[PBE] tetragonal ordered Sc0.5Ga0.5N in No. 123 (remark: doubtful): density of states within about 0.4 eV of the Fermi energy = 0.038 states/eV per atom
[PBEsol] hexagonal ordered Sn1.5Si1.5N4 in No. 174, substitutional S impurity at the N site (next to 3 Si), sublattice concentration 1/16 (remark: doubtful): net spin magnetisation per cell = 0.141 Bohr magnetons, largest on-site spin moment = 0.009 Bohr magnetons
[PBEsol] trigonal ordered InP0.5Sb0.5(11-20) slab in No. 156, 6.6 Å thick: theoretical energy gap = 0.64 eV
[PBEsol] monoclinic Ta2VC3(010) slab in No. 15, 4.6 Å thick: specific surface energy = 3.48 J/m^2
[PBEsol] rhombohedral Y4Hf3SnO14 in No. 166: atomic volume = 12.8 Å^3/atom
[SevenNet-0 (machine-learned potential)] trigonal RhCo2 in No. 164: lowest optical phonon frequency at Γ (imaginary shown as negative) = 55.57 cm⁻¹
[LDA] rhombohedral GeSb2Se4 in No. 160, sheet, 2-layer slab: cleavage energy = 0.38 J/m^2
[PBE] hexagonal caesium magnesium chloride, neutral Mg-site vacancy, 30-atom host supercell, chemical potentials taken from the elemental phases: energy of formation = 7.75 eV
[PBEsol] tetragonal InAl2P3 in No. 119: static dielectric constant κ = 11.5
[PBE] trigonal Sc2Ge2Te5 in No. 164, neutral interstitial O atom, 36-site supercell: theoretical largest eigenvalue gap in the neighborhood of the Fermi level = 0.694 eV, theoretical highest occupied to lowest unoccupied eigenvalue gap = 0.000 eV
[PBE+D3(BJ)] monoclinic In4Ga2Se5S in No. 8: atomic volume = 27.0 Å^3/atom
[PBE] hexagonal Ta2CSe(11-20) slab in No. 187, 4.8 Å thick: specific surface energy = 1.68 J/m^2
[PBEsol] trigonal ordered Cd0.25Zn0.75O(11-20) slab in No. 156, 4.9 Å thick: electron affinity (EA) = 4.61 eV
[PBEsol] monoclinic rubidium tantalate in No. 12: formation enthalpy = -2.69 eV per atom
[PBEsol] orthorhombic TiCoNi2Al2 in No. 38, neutral Ni-site vacancy (next to 6 Al, 2 Co, 4 Ni and 2 Ti), 24-site supercell: average outward relaxation of the first-neighbor shell around the defect = -0.007 Å, largest displacement of a host atom = 0.078 Å
[PBE+D3] rhombohedral ZnAl(11-20) slab in No. 166, 7.2 Å thick (remark: doubtful: it includes the strain energy of another functional's geometry): specific surface energy = 1.16 J/m^2